Calculated properties

orthorhombic Al6Rh5Ru in Immm, orthorhombic was studied in HSE03, where its calculated band gap E_g equals 0.00 eV. Within DFT-PBEsol, rhombohedral NbCrCN in R3m, rhombohedral is found to have a longitudinal sound velocity v_l (polycrystalline) of 8.052 km s⁻¹, an aggregate shear-wave velocity V_S of 4.500 km s⁻¹ and a Debye temperature from elastic constants of 698.9 K.